Simulation summary

a VCdAgO4(121) slab (Pnma, No. 62) was studied in r2SCAN+rVV10, where its surface energy equals 0.86 J/m².
a K3AsSe3(221) slab (P2_13, No. 198) was studied in r2SCAN+rVV10, where its surface energy equals 0.36 J/m².